We ran DFT (LDA) on a sheet of CrSbS3 (+2.4% biaxial strain in its plane) and found that its density of states N(E) averaged over approximately E_F ± 0.2 eV is 0.532 states/eV per atom, its spin polarization near the Fermi level is 76.50 % and its highest spin magnetic moment among all atomic sites is 2.452 μB.
We ran MS2 on CrHfCN (R3m) (remark: not the ground state) and found that its density of states N(E) averaged over approximately E_F ± 0.2 eV is 0.273 states/eV per atom, its average Fermi velocity is 4.288 10⁵ m/s, its spin polarization near the Fermi level is 51.83 % and its highest spin magnetic moment among all atomic sites is 2.619 μB.
We ran DFT (LDA) on Bi4SbO4I (C2/m) and found that its density of states N(E) averaged over approximately E_F ± 0.2 eV is 0.064 states/eV per atom.
We ran DFT (LDA) on cubic perovskite PbMoO3 (under 6 GPa) and found that its density of states N(E) averaged over approximately E_F ± 0.2 eV is 0.386 states/eV per atom.
When CoNiB2 (P21/m) (-2.4% uniaxial strain along [001]) is calculated with revPBE (remark: doubtful: the average over energy may be far from the value at the Fermi level itself, and can even change the other way), the density of states N(E) averaged over approximately E_F ± 0.2 eV is 0.454 states/eV per atom.
We ran DFT-PBEsol on TiGe2 (Cmcm) and found that its density of states N(E) averaged over approximately E_F ± 0.2 eV is 0.319 states/eV per atom and its E − E(Fddd) is 18.12 meV/atom.
When ordered Sn0.5Ge0.25Si0.25 (R3m) is calculated with DFT-PBEsol, the density of states N(E) averaged over approximately E_F ± 0.2 eV is 0.188 states/eV per atom and the average Fermi velocity is 4.949 10⁵ m/s.
We ran DFT-PBE on L21 Co2FeAl (remark: doubtful) and found that its density of states N(E) averaged over approximately E_F ± 0.2 eV is 0.254 states/eV per atom and its spin polarization near the Fermi level is 68.59 %.
When HfTiNbN3 (I4mm) is calculated with DFT-PBE, the density of states N(E) averaged over approximately E_F ± 0.2 eV is 0.356 states/eV per atom.
We ran DFT-PBEsol on MnFe2 (Fmmm) (biaxial ε_∥ = -4.5%, (001) plane) and found that its density of states N(E) averaged over approximately E_F ± 0.2 eV is 1.164 states/eV per atom, its average Fermi velocity is 3.370 10⁵ m/s, its spin polarization near the Fermi level is 25.91 %, its highest spin magnetic moment among all atomic sites is 1.945 μB, its strain energy per atom is 77.94 meV/atom and its ⟨σ_∥⟩ (tension positive) is -28.76 GPa.
When YH3 (yttrium trihydride) (Fm-3m) is calculated with AM05, the density of states N(E) averaged over approximately E_F ± 0.2 eV is 0.097 states/eV per atom.
When GeSc2SeTe3 (R3m) is calculated with rev-vdW-DF2, the density of states N(E) averaged over approximately E_F ± 0.2 eV is 0.253 states/eV per atom.
We ran optB88-vdW on Ti2MoWCN (Imm2) and found that its density of states N(E) averaged over approximately E_F ± 0.2 eV is 0.820 states/eV per atom.
We ran optB88-vdW on PtPd3Ge2Si2 (Pm) (shear strain of +4.5% between the [010] and [001] directions) and found that its density of states N(E) averaged over approximately E_F ± 0.2 eV is 0.272 states/eV per atom, its strain energy per atom is 6.514 meV/atom and its shear stress is 2.844 GPa.
We ran DFT (r2SCAN) on Pd3Ag3Sn2 (Pmm2) (-0.8% biaxial strain in the (100) plane) and found that its density of states N(E) averaged over approximately E_F ± 0.2 eV is 0.375 states/eV per atom, its strain energy per atom is 1.092 meV/atom and its ⟨σ_∥⟩ (tension positive) is -1.310 GPa.
When PdPtS2 (P-3m1) is calculated with revPBE, the density of states N(E) averaged over approximately E_F ± 0.2 eV is 0.423 states/eV per atom.
We ran DFT (r2SCAN) on ordered Ag2Sb0.5As0.5 (P4mm) (uniaxial strain ε = -3% along [100]) and found that its density of states N(E) averaged over approximately E_F ± 0.2 eV is 0.401 states/eV per atom.
We ran PBE+D3(BJ) on MoReS2Se2 (P-6m2) (+1.6% biaxial strain in the (0001) plane, other dimensions held) and found that its density of states N(E) averaged over approximately E_F ± 0.2 eV is 0.467 states/eV per atom, its strain energy per atom is 5.390 meV/atom and its ⟨σ_∥⟩ (tension positive) is 2.880 GPa.
We ran DFT-PBEsol on ordered Ta0.25Nb0.75N (P-6m2) and found that its density of states N(E) averaged over approximately E_F ± 0.2 eV is 0.193 states/eV per atom.
We ran DFT-PBEsol on Ni2CuInBi (P3m1) and found that its density of states N(E) averaged over approximately E_F ± 0.2 eV is 0.360 states/eV per atom.
We ran DFT (r2SCAN) on LiPb (Fd-3m) (fixed LiIn cell) and found that its density of states N(E) averaged over approximately E_F ± 0.2 eV is 0.323 states/eV per atom and its average Fermi velocity is 7.565 10⁵ m/s.
When NaTl-type LiCd (Fd-3m) is calculated with DFT (LDA), the density of states N(E) averaged over approximately E_F ± 0.2 eV is 0.312 states/eV per atom and the average Fermi velocity is 10.64 10⁵ m/s.
We ran WC on Ta2WMo2 (I4mm) (+0.75% biaxial strain in the (001) plane) and found that its density of states N(E) averaged over approximately E_F ± 0.2 eV is 0.507 states/eV per atom.
We ran r2SCAN+SOC on Rb2PdAgF6 (Fm-3m) and found that its density of states N(E) averaged over approximately E_F ± 0.2 eV is 0.401 states/eV per atom.
We ran DFT (r2SCAN) on YTiFe4 (F-43m) (remark: doubtful) and found that its density of states N(E) averaged over approximately E_F ± 0.2 eV is 0.375 states/eV per atom, its spin polarization near the Fermi level is -29.96 % and its highest spin magnetic moment among all atomic sites is 2.395 μB.
We ran AM05 on LiMgGa2Ge2 (P3m1) and found that its density of states N(E) averaged over approximately E_F ± 0.2 eV is 0.290 states/eV per atom.
We ran rSCAN on PdNiSi2 (P21) and found that its density of states N(E) averaged over approximately E_F ± 0.2 eV is 0.295 states/eV per atom.
When GaP (gallium phosphide) (P63/mmc) is calculated with DFT-PBE, the density of states N(E) averaged over approximately E_F ± 0.2 eV is 0.382 states/eV per atom and the total energy per atom referenced to the zinc-blende (B3) structure is 446.6 meV/atom.
When fcc platinum is calculated with DFT (r2SCAN), the density of states N(E) averaged over approximately E_F ± 0.2 eV is 1.700 states/eV per atom and the average Fermi velocity is 4.473 10⁵ m/s.
When Mo4IrPt2Ag (Pmm2) (biaxial ε_∥ = +1.5%, (001) plane) is calculated with DFT (r2SCAN), the density of states N(E) averaged over approximately E_F ± 0.2 eV is 0.667 states/eV per atom, the strain energy per atom is 11.19 meV/atom and the ⟨σ_∥⟩ (tension positive) is 7.690 GPa.
We ran DFT-PBEsol on CuZr (Cm) (uniaxial strain ε = +2.4% along [100]) and found that its density of states N(E) averaged over approximately E_F ± 0.2 eV is 0.989 states/eV per atom, its strain energy per atom is 2.008 meV/atom and its axial stress under uniaxial loading (tensile positive) is 1.658 GPa.
We ran DFT (r2SCAN) on tetragonal zirconium trialuminide (under 5 GPa) and found that its density of states N(E) averaged over approximately E_F ± 0.2 eV is 0.246 states/eV per atom.